Simulation summary

## (2×2)-O/Ru(0001) (0.25 ML, hcp hollow), surface Ru atom (bonded to H and 9 Ru, and to Ru of the adsorbate; 1.2 Å below the adsorbate-free surface's top heavy atom) beside intact adsorbed (benzene)(1,3-cyclohexadiene)ruthenium, coverage 0.99 per nm²
r2SCAN on r2SCAN+rVV10 geometries results
remark: partly dissociated, with a bond stretched by over 18%; at best metastable, as a reacted form is lower
Bader charge of Ru (ground state): -0.05 e
Bader charge of Ru (with the core hole, counting its charge): -0.34 e